Calculated properties

| Formula | System | Functional | Remark | Result |
|---|---|---|---|---|
| amorphous Si3N4 with 4.3×10¹⁴ cm⁻² NH2 and 4.3×10¹⁴ cm⁻² NH | (tert-butyl)(dimethylamino)dimethylsilane adsorbed, 1.16 nm² cell | transition-state theory on ωB97M-V//r2SCAN+rVV10 | not checked against measurements; one patch of a glass that a learned potential made; the slab has a lower form | Arrhenius activation energy for molecular desorption (250 °C) 0.69 eV; common logarithm of k_des in s⁻¹ for the molecularly adsorbed species leaving intact at 150 °C 10.2; common logarithm of k_des in s⁻¹ for the molecularly adsorbed species leaving intact at 250 °C 11.8; common logarithm of k_des in s⁻¹ for the molecularly adsorbed species leaving intact at 350 °C 12.9 |
| methylated amorphous SiO2 (a model of SiOCH), with 2.8 Si-CH3 and 1.4 OH per nm² | CF3C2H4SH adsorbed, 1.45 nm² cell | transition-state theory on r2SCAN+rVV10 | not checked against measurements; one patch of a glass that a learned potential made; the slab may have a lower form | Arrhenius activation energy for molecular desorption (250 °C) 0.62 eV; log10 of the prefactor of molecular desorption in s⁻¹ at 250 °C 17.3; common logarithm of k_des in s⁻¹ for the molecularly adsorbed species leaving intact at 150 °C 9.9; common logarithm of k_des in s⁻¹ for the molecularly adsorbed species leaving intact at 250 °C 11.3; common logarithm of k_des in s⁻¹ for the molecularly adsorbed species leaving intact at 350 °C 12.3; common logarithm of k_des in s⁻¹ for the molecularly adsorbed species leaving intact at 450 °C 13.0 |
| clean TiN(100) | WF6 adsorbed on a full inhibitor layer of butanethiol (bound by BuSH → C4H9S* + ½ H2; 5.6 per nm²), 1.78 nm² cell | transition-state theory on optB88-vdW//r2SCAN+rVV10 | not checked against measurements; its electronic state is in doubt; the reference layer relaxed to a lower form; with estimated vibrations | Arrhenius activation energy for molecular desorption (400 °C) 0.41 eV; common logarithm of k_des in s⁻¹ for the molecularly adsorbed species leaving intact at 250 °C 11.5; common logarithm of k_des in s⁻¹ for the molecularly adsorbed species leaving intact at 400 °C 12.4; common logarithm of k_des in s⁻¹ for the molecularly adsorbed species leaving intact at 550 °C 13.0 |
| a-WO3 with 4.1 OH/nm² (W native oxide model) | tricarbonyl(trimethylenemethane)ruthenium adsorbed on a full inhibitor layer of butylphosphonic acid (bound by BuPO3H2 + OH* → PC4H10O3* + H2O; 1.4 per nm²), 1.46 nm² cell | transition-state theory on HSE06-D3(BJ)//r2SCAN+rVV10 | not checked against measurements; one patch of a glass that a learned potential made; with estimated vibrations | Arrhenius activation energy for molecular desorption (250 °C) 0.72 eV; common logarithm of k_des in s⁻¹ for the molecularly adsorbed species leaving intact at 150 °C 9.0; common logarithm of k_des in s⁻¹ for the molecularly adsorbed species leaving intact at 250 °C 10.7; common logarithm of k_des in s⁻¹ for the molecularly adsorbed species leaving intact at 350 °C 11.7 |